Calculations on Sb on the La site in rhombohedral lanthanum aluminium oxide (space group No. 167) with HSE06 yield a distance from the Sb atom to its nearest neighbour, O (charge +2) of 2.04 Å, a displacement of the Sb atom from the lattice site (charge +2) of 0.65 Å, a distance from the Sb atom to its nearest neighbour, O (charge 0) of 2.20 Å and a displacement of the Sb atom from the lattice site (charge 0) of 0.53 Å. With DD-RSH-CAM, we obtain for Sb on the Pb site in rhombohedral lead zirconate titanate 50/50 (space group No. 160) (on the 3a site with 9 O neighbours at a mean 2.77 Å) (remark: this charge state isn't settled) a distance from the Sb atom to its nearest neighbour, O (charge -1) of 2.08 Å and a displacement of the Sb atom from the lattice site (charge -1) of 0.25 Å.